First-principles data

* hydroxylated monoclinic HfO2(-111), with 2.3 terminal OH, 2.3 bridging OH and 2.3 H2O per nm², surface Hf atom (bonded to 6 O, and to O of the adsorbate; 1.9 Å below the adsorbate-free surface's top heavy atom) beside intact adsorbed acetic acid, coverage 0.76 per nm²: r2SCAN+rVV10 (remark: at best metastable, as a reacted form is lower) Hf-O bond length (min) 2.05 angstrom, d_max(Hf–O) 2.29 angstrom, r(Hf_surf–O_ads) 2.26 angstrom